{"formula": "VP2", "sg": "C2/m", "case": "r²SCAN geometry, b < c < a setting", "xc": "PBEsol + Boltzmann transport with a constant mean free path", "remark": "the same calculation in r2SCAN missed its lab check", "apparent carrier concentration from the magnitude of the mean Hall coefficient at 295 K [×10²² cm⁻³]": 0.966, "Hall-effect mobility at 295 K per nm of carrier mean free path [cm² V⁻¹ s⁻¹]": 0.761}